| Compound | Case | Method | Remark | Result |
|---|---|---|---|---|
| antiparallel bilayer of GaSe-type InS on ZrSe2 sliding from AbC AccA to AbC BaaB stacking | sites labeled bottom to top, uppercase for anions and lowercase for cations, strained to the same lattice parameter | LDA | not checked against measurements | critical interlayer shear stress to slide out of AbC AccA stacking 409 MPa |
| bilayer of BiTeI (Te-Bi-I from the bottom) sliding from AbC AbC to AbC BcA stacking | atomic planes listed from the bottom, A/B/C for anions and a/b/c for cations | LDA | not checked against measurements | maximum interlayer shear stress for sliding out of AbC AbC stacking 417 MPa |
| parallel-stacked bilayer BN sliding from the Ab Bc to the Ab Ca configuration | atomic planes listed from the bottom, A/B/C for anions and a/b/c for cations | optB86b-vdW | not checked against measurements | maximum lateral force per unit area during interlayer sliding 278 MPa |
| antiparallel CdI2-type ZnCl2 bilayer along the AbC AcB → AbC BaC sliding path | atomic planes listed from the bottom, A/B/C for anions and a/b/c for cations | r2SCAN+rVV10 | not checked against measurements; rough, as the fitted sliding curve is poor; the shear stress is rough | maximum lateral force per unit area during interlayer sliding 231 MPa |
| bilayer of GaSe-type GaInSe2 (Se-In-Ga-Se from the bottom) on ZrSe2 sliding from AbC AccA to AbC BaaB stacking | sites labeled bottom to top, uppercase for anions and lowercase for cations, strained to the same lattice parameter | LDA | not checked against measurements | critical interlayer shear stress to slide out of AbC AccA stacking 413 MPa |